compound	space group	case	method	remark	electron effective mass [electron masses]
monoclinic GeSi2N4	Cc	uniaxial strain ε = -2% along [001]	GFN1-xTB (tight binding)	-	0.71
monoclinic Ge3SiO8	C2	biaxially strained by +0.8% in the (010) plane	r2SCAN meta-GGA	-	0.51
SrCaTi2O6	Fm-3m	-	DFT (PBEsol)	-	0.53
trigonal CsTlHfF6	P3m1	-	DFT (PBEsol)	-	0.97
orthorhombic SnGeS2	Pmn21	-	r2SCAN+rVV10	-	0.25
Cs2O	R-3m	-	r2SCAN meta-GGA	-	0.42
tetragonal Al2PAs	P-4m2	lattice parameters set to Ga2PAs values	r2SCAN meta-GGA	doubtful	0.32
trigonal elemental selenium	-	biaxially strained by +1.6% in the (0001) plane	r2SCAN+D3(BJ)	-	0.24
CaZn3O4	R3m	-3.6% uniaxial strain along [11-20], other dimensions held	DFT (PBEsol)	-	0.22
Si2As2O	Cmc21	-	PBEsol+D3(BJ)	-	0.37
orthorhombic Pb2ZrTiO6 (lead zirconate titanate 50/50)	Pmm2	-	PBEsol+U	-	0.31
trigonal Cd3ZnSe4	P3m1	-	DFT (PBE)	-	0.06